Calculated properties

- HfZrSe2Te2 in P2/m, sheet, 1 layer: revPBE vacuum work function 4.80 eV
- CuLa3GeSe7 in P6_3, No. 173, neutral copper self-interstitial, 24 atoms per supercell: PBE maximum atomic displacement in the host lattice 0.333 Å
- Janus PtSSe in P3m1, sheet, 3 layers: rev-vdW-DF2 (remark: doubtful) average DOS within approximately ±0.2 eV of the Fermi level 0.150 states/eV per atom
- CuPt-ordered In0.5Al0.5P in R3m, No. 160, germanium-on-phosphorus substitution (next to 1 Al and 3 In), 7.14% germanium-substituted, -2.4% equibiaxial strain in (0001) ∥ cubic {111}: PBEsol lattice parameter along the a axis 3.913 Å, c lattice constant 20.15 Å, average nearest-neighbor distance at the 4-coordinate dopant site 2.501 Å, relative change in volume per atom 1.034 %
- In2Ca3As4 in Pnnm, No. 58, neutral calcium monovacancy (10-fold site), 36-atom host supercell, chemical potentials taken from the elemental phases: optB88-vdW (remark: doubtful: it includes the strain energy of another functional's geometry) formation enthalpy 3.90 eV
- GaSb, (110) slab, film thickness 6.6 Å: PBE mean NN distance 2.684 Å, slab thickness between the outermost nuclei 4.902 Å, minimum distance between any two atoms 2.671 Å
- AlGaPAs in Pmm2, No. 25, neutral gallium-on-arsenic antisite, 32 atoms per supercell: LDA (remark: doubtful) net magnetic moment of the simulation cell (spin only) 0.101 Bohr magnetons, largest atomic spin magnetic moment 0.013 Bohr magnetons
- ordered Ga0.5Al0.5Sb in Cm, No. 8, (010) slab, film thickness 8.8 Å: PBE mean NN distance 2.683 Å, slab thickness between the outermost nuclei 7.227 Å, minimum distance between any two atoms 2.669 Å
- In3GaO6 in R3, neutral Ga-on-In antisite (site 2 of 3), 40-atom cell, from the pure elements: PET-OMAD-S (machine-learned potential) formation enthalpy -0.51 eV
- ScMn2AlC in P4/mmm: r2SCAN average DOS within approximately ±0.4 eV of the Fermi level 0.450 states/eV per atom, spin polarisation near the Fermi level 5.66 %, largest atomic spin magnetic moment 3.736 Bohr magnetons
- NiCoSi2 in Pmn2_1, No. 31, at a (100) biaxial strain of -1.5%, indices referred to the ordered structure's axes: LDA average DOS within approximately ±0.4 eV of the Fermi level 0.311 states/eV per atom
- TiMoC2 in R-3m, neutral Ti-on-Mo antisite, 28-atom cell: r2SCAN average DOS within approximately ±0.4 eV of the Fermi level 0.338 states/eV per atom